Computed values

crystal & system & theory & remark & A$_{iso}$(⁶⁹Ga) [MHz] & b(⁶⁹Ga) (axial hf term, A∥ = a + 2b) [MHz] \\
\hline
wurtzite GaN & complex formed by nitrogen-site arsenic and gallium-site iron, charge 0, spin 5/2, about C3v symmetry, nucleus: Ga with 3 N at 1.93 to 1.94 Å and 1 As at 2.27 Å, 3.8 Å from the atom with the most spin, mean of 3 alike & DD-PBE0 on HSE06 geometries & the isotropic part lacks core polarization & 7.00 & 1.52 \\